rhombohedral LaAlO3 (space group R-3c), Ca on La's site next to Ca on La's site, in its lowest form at each charge by HSEsol (remark: not checked against measurements) => acceptor ionization energy (0/-1) 0.74 eV
alpha-quartz germanium dioxide (space group P3_121, no. 152), Y–P defect pair (Y(Ge)–P(Ge)), charge +1, spin 1/2, about C1 symmetry, nucleus: Ge with 4 O at 1.74 Å, 4.42 Å from the atom with the most spin by r2SCAN on HSE06 geometries (remark: a lower, rearranged state exists; the isotropic part lacks core polarization) => isotropic ⁷³Ge hyperfine constant 1.07 MHz, b(⁷³Ge) (hyperfine tensor with A∥ = a + 2b) -0.02 MHz
MgZnO2(Pmc21):Zr_Mg 6.25%, 1.3×10²¹ cm⁻³, ordered alloy phase, periodic dopants in the neutral charge state, undoped r2SCAN lattice vectors, spin-orbit effects omitted by LAK on r2SCAN geometries (remark: the same calculation in HSE06 missed its lab check) => theoretical carrier-induced bandgap shift at matched electron density (undoped host, uniform neutralising background) -0.028 eV, shift of the absorption edge to higher energy in the dopant-free host with the same number of extra electrons in jellium 1.556 eV, optical mass of the pristine host at the same free-electron density with compensating jellium 0.595 m_e, intraband plasma frequency of the pure host at equal electron doping with a homogeneous neutralizing background 2.48 eV
bixbyite indium oxide (space group Ia-3, no. 206), H–C defect pair (H(i)–C(O)), total magnetic moment 1 μB for q = +2 and 0 μB for q = +1 by r2SCAN (remark: it has rearranged away from the named sites; one charge is never the lowest (negative U); the host also self-traps holes; such energies were too low in their lab check) => vertical emission energy for recombination of a valence band hole with the defect in charge state +1 0.56 eV